formula, system, functional, remark, result
gaseous InC4H12Sb in the saturated vapor over solid In3(C2H6Sb)3(Me)6 (C2H6Sb has SMILES [CH3][Sb-][CH3]), "molecular crystal, space group P21/c, 4 formula units per primitive cell", rev-vdW-DF2, "this method missed its lab check on differences between like compounds; melting and decomposition are ignored; this method overstates metal-organics' vapor pressures, on average over tenfold; a very soft mode may overstate the entropy and pressure; this functional's sublimation energies depend on the pseudopotentials", vapour-phase mole fraction at the temperature where the vapour pressure reaches 1 Torr 0.0029
AlN(10-10)-supported Pd_5 cluster (bare support), unreacted with the surface, r2SCAN+rVV10, "this method missed its lab check; a larger cell may hold a lower, longer shape", energy of the heaped or upright form less the flat-lying form 0.04 eV
OH-terminated amorphous HfO2 (6.7 groups/nm²) with Mo(CO)5* from Mo(CO)6 adsorption (CO given off as the byproduct), "H2 adsorbed, 1.19 nm² cell", r2SCAN+rVV10, one patch of a glass that a learned potential made, change in surface dipole moment per simulation cell upon adsorption (positive when its positive end faces outward) 0.00 e Å; zero-point energy correction to the adsorption energy 0.07 eV
MoS2 monolayer, "one impact of a neutral 5 eV Cl atom, incident along the normal, aimed at a point 0.1 Å from the highest Mo atom, on a line that passes 1.77 Å from S at the top and 1.80 Å from S at the top, slab at 0 K, depths below the host's highest atom, negative above it", r2SCAN molecular dynamics, "one trajectory, not a mean", depth z of the projectile 1.3 fs into the simulation -3.28 Å; depth z of the projectile 13 fs into the simulation -2.65 Å; depth z of the projectile 24.8 fs into the simulation -2.02 Å; depth z of the projectile 40.9 fs into the simulation -1.32 Å; depth z of the projectile 47.2 fs into the simulation -1.17 Å; depth z of the projectile 75.6 fs into the simulation -1.35 Å